Simulation summary

Within DFT (PBEsol), TiVMn$_{2}$B$_{2}$ [Fmm2] (shear strain of +3% between the [010] and [100] directions) is found to have a mean density of states in a window of roughly ±0.2 eV centred on E$_{F}$ of 0.844 states/eV per atom, a spin polarisation of the electronic states near the Fermi level of 9.15 %, a largest local magnetic moment (spin contribution) of 0.324 μ_B, a strain energy per atom of 6.425 meV atom⁻¹ and a τ$_{shear}$ of 7.062 GPa.

Within DFT (PBEsol), TaNbP$_{2}$ [Imm2] (uniaxial [010] strain of +1%) is found to have a lattice constant a of 3.297 Å, a unit-cell parameter b of 3.354 Å, a lattice parameter c of 11.25 Å, a ρ of 8.960 g/cm³, a nearest-neighbor distance averaged over all atoms of 2.516 Å and a shortest P nearest-neighbour distance of 2.511 Å.

Within PBE0@PBE, MoSeTe [P3m1] (under biaxial strain of -0.75% in the (0001) plane) is found to have a calculated lowest direct bandgap of 1.866 eV.

Within r2SCAN+rVV10, CoPtNi$_{2}$ [P2/m] is found to have a magnetic moment of 0.96 μB/atom.

Within DFT (PBE), In$_{2}$NAs [Pmn2$_{1}$] (under biaxial strain of +3.6% in the (001) plane) is found to have a volume of 22.7 Å3/atom.

MgLa$_{2}$Ge$_{2}$ [P4/mbm] (at the lattice parameters of MgY$_{2}$Ge$_{2}$) was studied in BLYP, where its mean density of states in a window of roughly ±0.2 eV centred on E$_{F}$ equals 0.363 states/eV per atom.

In$_{4}$NPAs$_{2}$ [Pm] (uniaxial [010] strain of -2.4%) was studied in PET-OMAD-S (machine-learned potential), where its strain energy per atom equals 3.643 meV atom⁻¹ and its uniaxial normal stress (compression negative) equals -1.957 GPa.

Within DFT (PBEsol), Si$_{4}$Ge$_{3}$C [P$\bar{4}$3m] (uniaxial [111] strain of -1.5%) (remark: doubtful: it includes the strain energy of another functional's geometry) is found to have a strain energy per atom of 0.842 meV atom⁻¹.

InBSb$_{2}$ [P3m1] was studied in PET-OMat-S (machine-learned potential), where its bulk modulus equals 48 GPa.

GaSc$_{3}$AlN$_{5}$ [R3m] was studied in MACE-MPA-0 (machine-learned potential), where its ΔE$_{f}$ equals -1.40 eV/atom.

Within SevenNet-0 (machine-learned potential), BaSrAl8 [Cmmm] (-1.6% uniaxial strain along [100]) is found to have a volume of 23.0 Å3/atom.

Ge2C [P-3m1] was studied in DFT (PBE), where its lowest optical phonon frequency at Γ (imaginary shown as negative) equals 67.10 cm^-1.